According to optB88-vdW//r2SCAN+rVV10, the reaction Mn(EtCp)2 → Mn(EtCp)* + EtCp* (Mn(EtCp)2 = bis(ethylcyclopentadienyl)manganese) on clean Ru(0001) surface (simulation cell cross-section 1.01 nm²) (remark: r2SCAN+rVV10 missed its lab check on barriers; crowded by its periodic images; from a constrained structure, not a true saddle; the adsorbed molecule has a nearly broken bond) has a transition-state energy relative to the adsorbed state of 0.57 eV.

At the ωB97M-V//r2SCAN+rVV10 level, the reaction SiH3Cl → SiH3* + Cl* (with one of the surface's OH pulled off it and onto the Si in the product's settled form, so that the unit has no bond to the surface) on amorphous Al2O3 with 7.2 OH per nm² (1.11 nm² cell) (remark: r2SCAN+rVV10 missed its lab check on barriers; a lower path may exist; includes a surface proton's move; one patch of a glass that a learned potential made; the slab has a lower form) shows a transition-state energy relative to the adsorbed state of 1.30 eV.

According to RPBE//r2SCAN+rVV10, the reaction Mo(C6H6)2 → Mo(C6H6)* + C6H6* on clean Cu(111) surface (simulation cell cross-section 0.88 nm²) (remark: r2SCAN+rVV10 missed its lab check on barriers; a lower path may exist; crowded by its periodic images) has a transition-state energy relative to the adsorbed state of 3.07 eV.

At the RPBE//r2SCAN+rVV10 level, the reaction O-H* + Hf(MeCp)2Me2 → O-Hf(MeCp)Me2* + MeCpH (Hf(MeCp)2Me2 = dimethylbis(methylcyclopentadienyl)hafnium) on TiN(111) surface with a full O monolayer at bulk-continuation N sites, one in three O present as O-H (simulation cell cross-section 1.62 nm²) (remark: r2SCAN+rVV10 missed its lab check on barriers; a higher saddle may lie on the way; an unconfirmed saddle) shows a transition-state energy relative to the adsorbed state of 1.65 eV and an apparent barrier (transition state vs. separated reactants) of 1.88 eV.